DFT results

amorphous form of InGaZnO4, O atom (bonded to 2 Ga and 1 Zn; 2.52 Å from the defect) at an O vacancy holding one H (charge -1; as H on metal; the missing O was bonded to 2 Ga and 2 Zn; nearest metals Zn at 2.0 Å, Ga at 2.0 Å, Zn at 2.0 Å, Ga at 2.4 Å and Zn at 3.3 Å)
functional: LAK on r2SCAN geometries
remark: such values missed their lab check; a learned potential made the glass; metals trap two of the electrons, and in HSE06 such forms are almost never as stable as charge +1
¹⁷O quadrupole coupling C_Q (eQV_zz/h): 3.30 MHz

amorphous InZnO_x (In/Zn = 1/1), O atom (bonded to 3 In; 2.57 Å from the defect) at an O vacancy (charge 0; the missing O was bonded to 4 In; nearest metals In at 1.7 Å, In at 2.2 Å, In at 2.3 Å, In at 2.6 Å and Zn at 3.1 Å)
functional: LAK on r2SCAN geometries
remark: such values missed their lab check; a learned potential made the glass; includes a lasting rearrangement of the glass
¹⁷O quadrupole coupling C_Q (eQV_zz/h): 4.65 MHz

amorphous oxide with a metal composition of In:Ga:Zn = 2:1:1, O atom (bonded to 1 In, 1 Ga and 1 Zn; 2.88 Å from the defect) at an O vacancy (charge 0; the missing O was bonded to 2 In and 1 Ga; nearest metals Ga at 1.6 Å, In at 1.7 Å, In at 2.2 Å, Zn at 3.8 Å and In at 3.9 Å)
functional: HSE06 on r2SCAN geometries
remark: such values missed their lab check; a learned potential made the glass
¹⁷O quadrupole coupling C_Q (eQV_zz/h): 4.71 MHz

amorphous In-Ga-Zn oxide (In:Ga:Zn = 1:3:2), O atom (bonded to 1 In, 1 Ga and 2 Zn at 1.84 to 2.19 Å), defect-free, quenched sample 2
functional: r2SCAN with semicore states
remark: such values missed their lab check; a learned potential made the glass
¹⁷O quadrupole coupling C_Q (eQV_zz/h): -2.81 MHz

amorphous In-Ga-Zn oxide (In:Ga:Zn = 5:1:6), O atom (bonded to 4 In; 2.54 Å from the defect) at interstitial H (charge -1; as H on metal; nearest metals In at 1.9 Å, In at 1.9 Å, In at 2.8 Å, Zn at 3.0 Å and Zn at 3.2 Å)
functional: HSE06 on r2SCAN geometries
remark: such values missed their lab check; a learned potential made the glass; usually not the lowest form at this charge
¹⁷O quadrupole coupling C_Q (eQV_zz/h): -2.73 MHz

amorphous GaZnO_x (Ga/Zn = 5/1), O atom (bonded to 3 Ga at 1.86 to 1.94 Å), defect-free, quenched sample 2
functional: r2SCAN with semicore states
remark: such values missed their lab check; a learned potential made the glass
¹⁷O quadrupole coupling C_Q (eQV_zz/h): 6.29 MHz

amorphous In-Ga-Zn oxide (In:Ga:Zn = 4:2:3), O atom (bonded to 1 In and 2 Ga; 3.38 Å from the defect) at interstitial H (charge -1; as a hydroxyl; nearest metals Zn at 2.6 Å, In at 2.6 Å, In at 2.7 Å, Ga at 2.8 Å and Ga at 3.1 Å)
functional: LAK on r2SCAN geometries
remark: such values missed their lab check; a learned potential made the glass; it may ionize in a larger cell; metals trap two of the electrons, and in HSE06 such forms are almost never as stable as charge +1
¹⁷O quadrupole coupling C_Q (eQV_zz/h): 4.71 MHz

amorphous In-Ga oxide (In:Ga = 3:1), O atom (bonded to 2 In and 1 Ga; 3.93 Å from the defect) at interstitial H (charge -1; as a hydroxyl; nearest metals In at 2.4 Å, In at 2.5 Å, In at 2.6 Å, Ga at 2.9 Å and In at 2.9 Å)
functional: HSE06 on r2SCAN geometries
remark: such values missed their lab check; a learned potential made the glass; it may ionize in a larger cell; metals trap two of the electrons, and in HSE06 such forms are almost never as stable as charge +1; the sign means little, as η is near 1
¹⁷O quadrupole coupling C_Q (eQV_zz/h): 3.32 MHz

amorphous oxide with a metal composition of In:Ga:Zn = 1:2:1, O atom (bonded to 1 In, 2 Ga and 1 Zn; 2.93 Å from the defect) at interstitial H (charge -1; as H on metal; nearest metals Ga at 1.6 Å, Zn at 2.1 Å, Ga at 2.7 Å, Ga at 3.1 Å and Ga at 3.2 Å)
functional: LAK on r2SCAN geometries
remark: such values missed their lab check; a learned potential made the glass; usually not the lowest form at this charge; includes a lasting rearrangement of the glass
¹⁷O quadrupole coupling C_Q (eQV_zz/h): -2.58 MHz

amorphous oxide with a metal composition of In:Ga:Zn = 3:2:1, O atom (bonded to 3 Ga; 2.18 Å from the defect) at an O vacancy (charge +2; the missing O was bonded to 2 In and 2 Ga; nearest metals In at 2.2 Å, Ga at 2.2 Å, Ga at 2.3 Å, In at 2.4 Å and In at 3.0 Å)
functional: LAK on r2SCAN geometries
remark: such values missed their lab check; a learned potential made the glass; includes a lasting rearrangement of the glass
¹⁷O quadrupole coupling C_Q (eQV_zz/h): 5.86 MHz

amorphous oxide with a metal composition of In:Ga:Zn = 1:3:6, O atom (bonded to 4 Zn; 2.71 Å from the defect) at an O vacancy holding one H (charge -1; as H on metal; the missing O was bonded to 2 Ga and 2 Zn; nearest metals Ga at 1.8 Å, Ga at 2.2 Å, Zn at 2.4 Å, Zn at 2.6 Å and Zn at 2.9 Å)
functional: HSE06 on r2SCAN geometries
remark: such values missed their lab check; a learned potential made the glass; metals trap two of the electrons, and in HSE06 such forms are almost never as stable as charge +1
¹⁷O quadrupole coupling C_Q (eQV_zz/h): -2.70 MHz

amorphous oxide with a metal composition of In:Ga:Zn = 3:1:1, O atom (neighbours Ga at 1.88 Å (which has 4 O), In at 2.10 Å (4 O), In at 2.12 Å (5 O); 2.56 Å from the defect) at an O vacancy (charge +2; the missing O was bonded to 3 In; nearest metals In at 2.6 Å, In at 2.6 Å, In at 2.7 Å, In at 3.1 Å and In at 3.5 Å)
functional: r²SCAN
remark: such values missed their lab check; a learned potential made the glass
¹⁷O quadrupole coupling C_Q (eQV_zz/h): 5.57 MHz
EFG asymmetry parameter η: 0.28

amorphous oxide with a metal composition of In:Ga:Zn = 4:1:1, O atom (bonded to 3 In and 1 Ga at 2.11 to 2.19 Å), defect-free, quenched sample 3
functional: HSE06 on r2SCAN geometries
remark: such values missed their lab check; a learned potential made the glass
¹⁷O quadrupole coupling C_Q (eQV_zz/h): -2.47 MHz

amorphous oxide with a metal composition of In:Ga:Zn = 1:1:2, O atom (bonded to 1 In, 1 Ga and 2 Zn; to 1 In, 1 Ga and 1 Zn without the defect; 3.72 Å from the defect) at an O vacancy holding two H (charge 0; as two H on metals; the missing O was bonded to 2 In and 2 Zn; nearest metals Zn at 2.1 Å, Zn at 2.2 Å, In at 2.2 Å, In at 2.5 Å and Zn at 3.5 Å)
functional: LAK on r2SCAN geometries
remark: such values missed their lab check; a learned potential made the glass
¹⁷O quadrupole coupling C_Q (eQV_zz/h): 1.19 MHz